Q: What does r2SCAN on r2SCAN+rVV10 geometries give for a C atom (in C2H4; bonded to 2 H and C, and to Si of the surface) of reacted C2H4 (turned into C3H7 (with CH3 from the slab, on Si)) on amorphous SiO2 with 4.1 Si-CH3 per nm² (coverage 0.69 per nm²) (remark: one small patch, and a learned potential made the glass; other products may be lower)?
A: The C Bader charge (ground state) is -0.75 e, the Bader charge of C with the core hole (hole charge included) is -1.38 e and the Bader electrons gained by the adsorbate upon core-hole creation (overestimates the charge transfer) is 0.35.